Calculated properties

| formula | space group | system | method | remark | result | measured |
|---|---|---|---|---|---|---|
| tetragonal CoNiSi4 | No. 123 | (101) face, 9.2 Å film | WC | doubtful: it includes the strain energy of another functional's geometry | surface energy 1.54 J/m2 | - |
| orthorhombic ordered W0.5Mo0.5Te2 | No. 31 | isolated sheet, 2 layers | r2SCAN+D3(BJ) | - | mean distance to the nearest neighbour 2.738 Å; height between the outermost atoms 11.27 Å; mean spacing of the layers 7.139 Å | - |
| monoclinic W2MoN3 | No. 8 | (010) face, 8.6 Å film | r2SCAN+D3(BJ)-ATM | - | work function 4.48 eV | - |
| cubic LiNaS | No. 216 | - | GGA-PBE | - | lattice constant a 6.207 Å; density 1.722 g/cm³; mean distance to the nearest neighbour 2.688 Å; mean distance from Na to its 4 nearest neighbours 2.688 Å | - |
| monoclinic ordered Mg0.5Cd0.5Cl2 | No. 12 | - | optB86b-vdW | - | calculated band gap 3.84 eV | - |
| rhombohedral ordered In0.2Al0.8P0.6As0.4 | No. 160 | - | PET-OMat-S (machine-learned potential) | - | lowest optical phonon at the zone centre (negative if imaginary) 47.16 cm⁻¹ | - |
| cubic Ni2MgSn | No. 225 | - | GGA-PBEsol | - | density of states within about 0.4 eV of the Fermi level 0.538 states/eV per atom | - |
| tetragonal TaNiAl2 | No. 119 | (100) face, 5.7 Å film | PW91 | - | density of states within about 0.2 eV of the Fermi level 0.731 states/eV per atom | - |
| CdZnTe2 | P3m1 | (11-20) surface, 8.8 Å film | r2SCAN+D3(BJ) | doubtful: it includes the strain energy of another functional's geometry | surface energy 0.33 J/m2 | - |
| rhombohedral WSSe | No. 160 | isolated sheet, 2 layers | HSE06@PBE | doubtful | electron affinity 2.97 eV | - |
| monoclinic BiSbSeTe2 | No. 11 | isolated sheet, 1 layer | DFT-LDA | - | electron affinity 4.49 eV | - |
| tetragonal K4OI2 | No. 139 | (100) face, 10.7 Å film | PBE+D3(BJ) | doubtful: it includes the strain energy of another functional's geometry | surface energy 0.32 J/m2 | - |
| A-type Y2O3 | P-3m1 | - | AM05 | - | calculated band gap 4.15 eV | Y2O3 (Ia-3): band gap = 5.6 eV (approximate value) |
| Si2CGe | R3m | (11-20) surface, 8.5 Å film | r²SCAN | - | work function 4.64 eV | - |
| AgAl | P-3m1 | (10-10) surface, 10.3 Å film | r²SCAN | doubtful: it includes the strain energy of another functional's geometry | surface energy 0.86 J/m2 | - |
| triclinic Hf3SnGe2Si2O16 | No. 1 | - | GGA-PBEsol | doubtful: the cell and its end members may not have kept one structure | energy of mixing from Sn2GeSiO8 and Hf2GeSiO8 in the C2 structure 11.41 meV/atom | - |